Simulation summary

At the DFT (PBEsol) level, MgZn4S3Te2 (Imm2) (+2% uniaxial strain along [100], other dimensions held) shows a frequency of the lowest Γ-point optical mode (negative values denote imaginary frequencies) of 39.53 1/cm.

According to DFT (PBEsol), ZnRb4P2 (R-3m, no. 166) has a frequency of the lowest Γ-point optical mode (negative values denote imaginary frequencies) of 39.38 1/cm.

At the DFT (r2SCAN) level, BaPdSiGe2 (I4mm) (+3% biaxial strain in the (100) plane, other dimensions held) shows a frequency of the lowest Γ-point optical mode (negative values denote imaginary frequencies) of 90.34 1/cm.

According to r2SCAN+D3(BJ)-ATM, Al2BaO4 (P6_322, no. 182) has a frequency of the lowest Γ-point optical mode (negative values denote imaginary frequencies) of 62.80 1/cm, a mean high-frequency relative permittivity of 2.862, a polarization-averaged long-wavelength refractive index of 1.692 and a birefringence (ne − no) of 0.011. Experiment gives Al2BaO4 (P63) a refractive index of 1.683 (at 589 nm).

At the rigid-ion Morse (force field) level, B8 BaO (-1.2% uniaxial strain along [1-100]) shows a frequency of the lowest Γ-point optical mode (negative values denote imaginary frequencies) of 84.89 1/cm.

At the HSE06+D3(BJ) level, Ge3Ga3Sb3SeS2 (P31m, no. 157) (-2% uniaxial strain along [11-20]) shows a frequency of the lowest Γ-point optical mode (negative values denote imaginary frequencies) of 54.54 1/cm.

According to DFT (PBEsol), CsLuS2 (R-3m) has a frequency of the lowest Γ-point optical mode (negative values denote imaginary frequencies) of 57.05 1/cm.

According to DFT (PBEsol), L11 CuPt (R-3m, no. 166) has a frequency of the lowest Γ-point optical mode (negative values denote imaginary frequencies) of 114.4 1/cm.

According to SevenNet-0 (machine-learned potential), MoZnF6 (R-3, no. 148) has a frequency of the lowest Γ-point optical mode (negative values denote imaginary frequencies) of -171.0 1/cm.

At the DFT (r2SCAN) level, Sn8AuAgIr2 (I4/mmm, no. 139) (+6.75% shear strain between [001] and [100]) shows a frequency of the lowest Γ-point optical mode (negative values denote imaginary frequencies) of 52.53 1/cm.

At the MACE-MPA-0 (machine-learned potential) level, tiemannite (HgSe) (-1.5% uniaxial strain along [111], other dimensions held) shows a frequency of the lowest Γ-point optical mode (negative values denote imaginary frequencies) of 107.4 1/cm.

According to HISS, GaTaO4 (Cmmm) has a frequency of the lowest Γ-point optical mode (negative values denote imaginary frequencies) of 108.6 1/cm.

At the DFT (PBEsol) level, ordered AlP0.8As0.2 (I-4m2, no. 119) shows a frequency of the lowest Γ-point optical mode (negative values denote imaginary frequencies) of 83.82 1/cm, a mean high-frequency relative permittivity of 8.576, a Tr(κL)/3 at 300 K of 40.44 W m⁻¹ K⁻¹, a lattice thermal conductivity perpendicular to the c axis at 300 K of 47.48 W m⁻¹ K⁻¹, an average lattice thermal conductivity of the isotopically pure crystal at 300 K of 40.44 W m⁻¹ K⁻¹ and a polarization-averaged long-wavelength refractive index of 2.929.

According to DFT (PBEsol), GaAgBa2 (R3m, no. 160) has a frequency of the lowest Γ-point optical mode (negative values denote imaginary frequencies) of 57.43 1/cm.

At the DFT (r2SCAN) level, In3LiP2Se2 (P-4m2, no. 115) shows a frequency of the lowest Γ-point optical mode (negative values denote imaginary frequencies) of 49.99 1/cm.

At the DFT (r2SCAN) level, V2CN (P-6m2) shows a frequency of the lowest Γ-point optical mode (negative values denote imaginary frequencies) of 297.8 1/cm.

At the DFT (PBEsol) level, Pb2SnCGe2 (I-4m2, no. 119) shows a frequency of the lowest Γ-point optical mode (negative values denote imaginary frequencies) of 33.87 1/cm.

According to rigid-ion Morse (force field), Ruddlesden-Popper Fe2Sr3O6 (remark: not the ground state) has a frequency of the lowest Γ-point optical mode (negative values denote imaginary frequencies) of 72.78 1/cm.

At the PET-MAD-S 1.6 (machine-learned potential) level, RbAlSbH (R3m) shows a frequency of the lowest Γ-point optical mode (negative values denote imaginary frequencies) of 71.20 1/cm.

At the PET-MAD-S 1.6+D3(BJ) (machine-learned potential) level, ordered Mg0.125Cd0.5Hg0.375Te (P3m1, no. 156) shows a frequency of the lowest Γ-point optical mode (negative values denote imaginary frequencies) of 12.82 1/cm, a Tr(κL)/3 at 300 K of 1.489 W m⁻¹ K⁻¹, a lattice thermal conductivity perpendicular to the c axis at 300 K of 1.602 W m⁻¹ K⁻¹, a lattice thermal conductivity in the c direction at 300 K of 1.264 W m⁻¹ K⁻¹ and an average lattice thermal conductivity of the isotopically pure crystal at 300 K of 1.499 W m⁻¹ K⁻¹.

At the hybrid DFT (HSE06) level, ordered Cd0.25Zn0.75Se (R3m, no. 160) (-1.2% biaxial strain in the (11-20) plane) shows a frequency of the lowest Γ-point optical mode (negative values denote imaginary frequencies) of 34.29 1/cm.

According to DFT (PBEsol), Cu3MgPd2 (P4/mmm, no. 123) has a frequency of the lowest Γ-point optical mode (negative values denote imaginary frequencies) of 100.1 1/cm.

At the DFT (r2SCAN) level, MgScAgNi (F-43m) shows a frequency of the lowest Γ-point optical mode (negative values denote imaginary frequencies) of 95.18 1/cm, a λ of 0.349 and an electron MFP at 300 K of 7.058 nm.

At the vdW-DF2 level, ordered Hg0.25Zn0.75O (P-4m2, no. 115) shows a frequency of the lowest Γ-point optical mode (negative values denote imaginary frequencies) of 24.29 1/cm.

At the DFT (r2SCAN) level, ZnRhHf4 (P4/mmm, no. 123) (+1% biaxial strain in the (001) plane) shows a frequency of the lowest Γ-point optical mode (negative values denote imaginary frequencies) of 60.83 1/cm.

According to DFT (PBEsol), ZnBa2Si (Amm2, no. 38) has a frequency of the lowest Γ-point optical mode (negative values denote imaginary frequencies) of 60.44 1/cm.

At the DFT (PBEsol) level, ordered Zr0.5Ti0.5O2 (C2, no. 5) (-3% biaxial strain in the (001) plane) shows a frequency of the lowest Γ-point optical mode (negative values denote imaginary frequencies) of 61.93 1/cm.

According to DFT (PBEsol), BAl4Sb5 (Cm, no. 8) has a frequency of the lowest Γ-point optical mode (negative values denote imaginary frequencies) of 53.43 1/cm.

According to DFT (r2SCAN), PtBa4P (P2/m, no. 10) (+0.5% biaxial strain in the (010) plane) has a frequency of the lowest Γ-point optical mode (negative values denote imaginary frequencies) of 45.89 1/cm.

At the DFT (r2SCAN) level, P2O2Te (I4/mmm, no. 139) shows a frequency of the lowest Γ-point optical mode (negative values denote imaginary frequencies) of -442.1 1/cm.

At the PET-MAD-S 1.6 (machine-learned potential) level, CuRb5SbAs (R3m, no. 160) (on the lattice of Cs5CuSbAs) shows a frequency of the lowest Γ-point optical mode (negative values denote imaginary frequencies) of 19.62 1/cm.

At the DFT (PBEsol) level, ordered Ba0.25Sr0.5Ca0.25Te (P2/m, no. 10) shows a frequency of the lowest Γ-point optical mode (negative values denote imaginary frequencies) of 45.38 1/cm, a mean high-frequency relative permittivity of 6.426, a Tr(κL)/3 at 300 K of 4.138 W m⁻¹ K⁻¹, an average lattice thermal conductivity of the isotopically pure crystal at 300 K of 4.193 W m⁻¹ K⁻¹ and a polarization-averaged long-wavelength refractive index of 2.535.